First-principles data

B2GP-PLYP-D3(BJ)//ωB97X-D3(BJ) gives the gas-phase dissociative ionization e⁻ + ZrF(NMe2) → Zr(NMe2) + F⁺ + 2 e⁻ (remark: not checked against measurements; a ground state's spin is unsure) a thermochemical reaction threshold ΔE(0 K) of 24.04 eV.

ωB97M-V//ωB97X-D3(BJ) gives gaseous Ir(EtCp)(CO) (name: carbonyl(ethylcyclopentadienyl)iridium) an Ir 5d component of the MO hosting the attached electron after geometry relaxation of the anion of 52 %, a C 2p component of the MO hosting the attached electron after geometry relaxation of the anion of 38 %, an O 2p component of the MO hosting the attached electron after geometry relaxation of the anion of 8 % and an rms radius of the added electron's orbital at the anion equilibrium geometry of 1.9 angstrom.

rev-vdW-DF2 gives Ta 2-atom cluster on α-cristobalite SiO2(101) with 4.9 F per square nanometre (most stable structure located, not reacted with the substrate) (remark: the same calculation in r2SCAN+rVV10 missed its lab check; rests on an intact structure that is metastable against reacting with the surface; the program warned about an electronic state) an energy per atom to break the cluster up completely into isolated adatoms on the surface of 2.94 eV, a detachment energy of one atom to an isolated adatom of 5.87 eV, an energy per atom above the bulk-metal reference of 5.14 eV and an Eb = (E_slab + n E_atom − E_cluster/slab)/n of 3.12 eV.

r2SCAN+rVV10 predicts that the reaction C8H17S* + H* → OctSH at a full inhibitor layer of 1-octanethiol (bound by OctSH + OH* → C8H17S* + H2O; 4.5 per nm²) on amorphous Al2O3 with 7.2 OH per nm² (1.11 nm² cell) (remark: this method missed its lab check on layers' densities and losses; one patch of a glass that a learned potential made; the slab has a lower form) has an energy of reaction to the adsorbed products of 0.71 eV, an energy of reaction to the separated products of 1.78 eV and a product desorption energy of 1.07 eV.

ωB97M-V//ωB97X-D3(BJ) gives the gas-phase dissociative ionization e⁻ + SnMe3(OSiH3) → SnMe3⁺ + SiH3O + 2 e⁻ (remark: not checked against measurements) a thermochemical reaction threshold ΔE(0 K) of 10.67 eV.

PBEsol on r2SCAN geometries predicts that migration of the Mo vacancy in Mo2C in Pbcn, #60 (self-diffusion, lattice parameters a < c < b) (remark: not checked against measurements; activation energies built on it missed their lab check) has a migration energy in the (010) plane of 2.64 eV and an upper bound on the barrier to 3D long-range migration, Em of 2.72 eV.

RPBE//rev-vdW-DF2 gives CHCCC on the Al-terminated (110) surface of Al3Ta (remark: the same calculation in rev-vdW-DF2 missed its lab check) a formation energy relative to CH4(g) and H2(g) of 7.88 eV.

r2SCAN on r2SCAN+rVV10 geometries gives a C atom (in C3H10AlN; bonded to 3 H and N; one of 3 alike) of reacted AlH3(NMe3) (split into C3H11AlN (on Ni and Si) and H (on Si)) on bare NiSi(010), in the setting Pnma, whose b is the shortest axis (coverage 0.89 per nm²) (remark: the thin slab distorts; the surface is metastable, as it has a lower form; other products may be lower) a Bader atomic charge q(C) in the electronic ground state of 0.25 e and an initial-state C 1s CLS range over like atoms (max − min) of 0.09 eV.